Simulation summary

Compound	Space group	Case	Functional	Remark	Result
Cu3Au-type Ir$_{3}$Nb	-	+3% strain along the [111] axis, no transverse cell relaxation	SCAN	-	density of states within about 0.2 eV of the Fermi level 0.347 states/eV per atom; mean Fermi velocity 6.344 10⁵ m/s; energy relative to the unstrained cell 27.65 meV/atom; uniaxial stress, positive in tension 19.87 GPa
PdCoMn$_{4}$Ti$_{6}$	I4/mmm, No. 139	-	PET-OMat-S (machine-learned potential)	-	bulk modulus 169 GPa
NbMoN	P4/nmm	+1% biaxial strain in the (001) plane	vdW-DF3-opt2	-	volume 13 Å³ per atom
Ag$_{3}$Ni$_{5}$	Cmmm, No. 65	lattice parameters set to Pd$_{5}$Ag$_{3}$ values	PBEsol+SOC	-	computed band gap 0.0 eV
VCo3Al2	P4/mmm	+1.2% uniaxial strain along [001]	DFT (PBEsol)	-	density of states within about 0.2 eV of the Fermi level 0.739 states/eV per atom; spin polarisation near the Fermi level 55.01 %; largest spin moment on one atom 0.694 μB; energy relative to the unstrained cell 0.902 meV/atom; uniaxial stress, positive in tension 1.931 GPa
BeCd2Hg2Se5	I-4m2	-	PET-OMat-S (machine-learned potential)	without LO-TO splitting	highest zone-center phonon 439 cm⁻¹
AlGaInYAs$_{4}$	Pm, No. 6	-	DFT (PBEsol)	-	hole mass (harmonic mean over directions) 0.752 m_e
NbKS$_{3}$	Amm2, No. 38	-	DFT-LDA	-	volume 22 Å³ per atom
InRhIrTi	I$\bar{4}$m2, No. 119	-	DFT-LDA	-	formation energy -0.6 eV per atom
HfRhPtSi	I-4m2	-	vdW-DF3-opt1	-	computed band gap 0.0 eV
InCuSSe	I2$_{1}$2$_{1}$2$_{1}$, No. 24	uniaxial strain ∥ [001]: -2.25%	WC	-	volume 22 Å³ per atom
ordered Mo$_{1.5}$W$_{0.5}$N	Pmm2, No. 25	uniaxial strain ∥ [001]: +1%	PET-OMat-S (machine-learned potential)	-	lowest optical phonon at the zone centre (negative if imaginary) 120.4 cm⁻¹
RbZnP	P4/nmm	-	HSE06 hybrid DFT	-	computed band gap 0.8 eV
LiH	R3m, No. 160	-4.5% isotropic strain within the (0001) plane	r²SCAN+D4	-	computed smallest direct gap 3.922 eV
KBeP	P-6m2	-	HSEsol	-	electron effective mass 0.49 electron masses
TiMoSi4C6	Pmm2	-	WC	-	density of states within about 0.4 eV of the Fermi level 0.243 states/eV per atom
Zn$_{2}$AgLu	Fm$\bar{3}$m, No. 225	-	WC	-	density of states within about 0.2 eV of the Fermi level 0.356 states/eV per atom; mean Fermi velocity 7.066 10⁵ m/s
LiBaScSb2	I-4m2	-	MACE-MPA-0 (machine-learned potential)	-	lowest optical phonon at the zone centre (negative if imaginary) 48.27 cm⁻¹
Al$_{2}$RhLi	Fm$\bar{3}$m, No. 225	-	r2SCAN meta-GGA	-	computed band gap 0.0 eV
CdSbP	C2, No. 5	uniaxial strain ∥ [100]: +1%	HSE06 hybrid DFT	without LO-TO splitting	highest zone-center phonon 436 cm⁻¹
Sb4Se4BrCl3	P3m1	-2.4% uniaxial strain along [1-100]	evGW@r²SCAN	-	computed band gap 1.7 eV
MoTa$_{2}$Ti	F$\bar{4}$3m, No. 216	-	r2SCAN meta-GGA	-	phonon-limited resistivity at 300 K 29 μΩ cm
TiTa2VC3	R3m	-	BEEF-vdW	-	formation energy -0.6 eV per atom
Z-phase CrTaN	P4/nmm, No. 129	-	r2SCAN meta-GGA	doubtful	density of states within about 0.4 eV of the Fermi level 0.308 states/eV per atom